Computed values

## VRu2O6 (space group P4_2/mnm), using the Ta2VO6 cell parameters
GGA-PBEsol results
DOS within ~0.4 eV of EF: 0.785 states/eV per atom

## Sn2P3O10 (space group Cm), using the Pb2P3O10 cell parameters
r²SCAN results
remark: doubtful: the average over energy may be far from the value at the Fermi level itself, and can even change the other way
DOS within ~0.4 eV of EF: 0.226 states/eV per atom

## AlGa4Ir (space group I4/mcm)
r²SCAN+rVV10 results
remark: doubtful: the average over energy may be far from the value at the Fermi level itself, and can even change the other way
DOS within ~0.4 eV of EF: 0.342 states/eV per atom

## Mo2PdNiSi2 (space group F-43m)
GGA-PBEsol results
DOS within ~0.4 eV of EF: 1.008 states/eV per atom
spin polarisation in the vicinity of the Fermi level: 9.21 %
largest single-site spin moment (m_max): 0.996 μB